When diamond(100)-(2×1), with one H on each dimer atom, after replacing 4.0 H per nm² by Cl (lateral cell area of 1.01 nm²) is calculated with r2SCAN+rVV10, the Q_Bader (mean) of added Cl bound to 1 C is -0.31 e and the average Cl–C bond length of added Cl bonded to 1 C is 1.812 Å.
We ran hybrid DFT (HSE06) on Mo incorporated on the Al sublattice in α-aluminium oxide (charge 0, spin 3/2, about C3 symmetry, nucleus: Al with 6 O at 1.84 to 1.98 Å, 3.53 Å from the atom with the most spin, mean of 3 alike) and found that its ²⁷Al quadrupolar coupling constant is 2.25 MHz, its quadrupole asymmetry parameter is 0.83, its net unpaired spin inside the atomic Voronoi polyhedron is 0.004 electrons, its PAW-sphere s spin population of the atom is 0.001 electrons, its PAW-sphere p spin population of the atom is 0.001 electrons and its d-orbital spin population in the atom's PAW sphere is 0.001 electrons.
When TaCl5* dissociation to TaCl4* + Cl* on the (110) face of Al-terminated Al3Ta carrying 3.6 CH3CH(CH2)CH3 per nm² (simulation cell of 1.4 nm² in the surface plane) is calculated with harmonic transition-state theory on optB88-vdW//rev-vdW-DF2 (remark: the same calculation in rev-vdW-DF2 missed its lab check on clean surfaces' barriers; the layer rearranges into a higher form than its reference, and a lower one may exist; may be too fast, as any rise to the separated fragments isn't counted), the log10 k_fwd (s⁻¹) at 200 °C is 9.4, the log10 k_fwd (s⁻¹) at 300 °C is 10.0, the log10 k_fwd (s⁻¹) at 400 °C is 10.4 and the base-10 logarithm of the reaction probability per incident gas molecule at 300 °C, if not blocked by the layer is -4.2.
When an In atom (bonded to 6 O; 2.53 Å from the defect) at interstitial H (charge -1; as H on metal; nearest metals In at 2.1 Å, In at 2.2 Å, In at 2.4 Å, In at 2.5 Å and In at 3.2 Å) in amorphous In2O3 is calculated with DFT (r2SCAN) (remark: such values missed their lab check, which had only other elements; a learned potential made the glass; usually not the lowest form at this charge; includes a lasting rearrangement of the glass), the ¹¹⁵In NMR quadrupolar coupling parameter C_Q is -313 MHz and the η (EFG) is 0.76.
We ran rev-vdW-DF2 on the band of the O-H stretch of OH bonded to Si (one mode per cell) at the reacting site before the step O-SiMe3* + BCl3 → O-BCl2* + SiMe3Cl (earlier: SiMe3(NMe2) binds at O-H and loses NMe2 as HNMe2) on alpha-cristobalite SiO2 (101) surface carrying 4.9 × 10¹⁴ single silanols/cm² (lateral cell size 1.6 nm²) (remark: such values missed their lab check in r2SCAN+rVV10) and found that its vibrational frequency in the harmonic approximation is 3653 1/cm.
When the 78 O atoms in non-crystalline In-Zn oxide of metal composition In:Zn = 1:5 (defect-free quenched configuration #6) is calculated with DFT (r2SCAN) (remark: not checked against measurements; a learned potential made the glass), the standard deviation of the initial-state O 1s core-level shift across atoms is 0.29 eV, the minimum initial-state O 1s binding energy shift relative to the mean is -0.68 eV and the largest upward shift of the O 1s core-level binding energy from its site-averaged value (initial-state model) is 0.56 eV.
We ran optB86b-vdW on r2SCAN geometries on Os hopping between interstitial positions in Mo2N (dimolybdenum nitride) (space group I4_1/amd, #141) (remark: not checked against measurements; the host's order may not be its lowest; the perfect host can distort, which makes this less sure; a lower, disordered structure isn't counted) and found that its migration barrier in all three dimensions is 1.10 eV and its solution energy at the highest saddle point, relative to bulk Os is 7.21 eV.
We ran hybrid DFT (HSE06) on Fe incorporated on the La sublattice in A-lanthanum(III) oxide (charge 0, spin 5/2, about C3v symmetry, nucleus: La with 7 O at 2.33 to 2.74 Å, 3.36 Å from the atom with the most spin, mean of 3 alike) and found that its net unpaired spin inside the atomic Voronoi polyhedron is 0.000 electrons, its PAW-sphere p spin population of the atom is 0.001 electrons and its d-orbital spin population in the atom's PAW sphere is -0.002 electrons.
When a Ga atom (bonded to 4 O; 3.82 Å from the defect) at interstitial H (charge +1; as a hydroxyl; nearest metals Ga at 2.4 Å, Ga at 2.4 Å, Zn at 2.5 Å, Zn at 2.6 Å and Zn at 2.9 Å) in non-crystalline Ga-Zn oxide of metal composition Ga:Zn = 1:1 is calculated with DFT (r2SCAN) (remark: not checked against measurements; a learned potential made the glass; without the cell's charged background, about 0.2 eV higher per unit of positive charge; with the core hole its sign may differ), the initial-state Ga 1s core-level shift (CLS) from the mean Ga binding energy in the defect-free film is 0.60 eV and the ΔEB(Ga 1s, initial state) with respect to the same site in the defect-free cell is 0.32 eV.
When an O vacancy with Mg in place of Hf beside it near the interface of amorphous HfO2 on amorphous In2O3 (0.0 Å deep in a-HfO2, measured from interface 1) is calculated with hybrid DFT (HSE06) (remark: one site in one model; a metastable level; involves a charge at which the stack's own anions bond to each other; this method missed its lab check), the +2/+1 trap level above the valence band edge of amorphous In2O3 is 1.66 eV.
When a free-standing (110) film of 10 cation layers cut from zinc blende (F-43m) ZnO (indexed on a 4.5 × 4.5 × 4.5 Å cell, 2×2 cell, with 6 H2O taken up on each face per 58 Å² cell) is calculated with one-shot HSE06 on r2SCAN+rVV10 orbitals and geometries (remark: the same calculation in r2SCAN+rVV10 missed its lab check), the γ_surf (mean of both faces, relative to the crystal and free H2O at 0 K) is -0.55 J/m² and the average adsorption energy E_ads per H2O molecule, referenced to the clean slab (negative if favourable) is -0.955 eV.
When an O atom (neighbours Ga at 1.94 Å (which has 4 O), Zn at 2.06 Å (4 O), In at 2.20 Å (5 O), In at 2.40 Å (5 O); 2.63 Å from the defect) at an O vacancy (charge +2; the missing O was bonded to 3 In; nearest metals In at 2.2 Å, In at 2.5 Å, In at 3.1 Å, Ga at 3.5 Å and In at 3.5 Å) in amorphous In-Ga-Zn oxide (In:Ga:Zn = 3:1:1) is calculated with DFT (r2SCAN) (remark: not checked against measurements; a learned potential made the glass; without the cell's charged background, about 0.2 eV higher per unit of positive charge; with the core hole its sign may differ), the initial-state O 1s core-level shift (CLS) from the mean O binding energy in the defect-free film is 0.86 eV and the ΔEB(O 1s, initial state) with respect to the same site in the defect-free cell is 0.66 eV.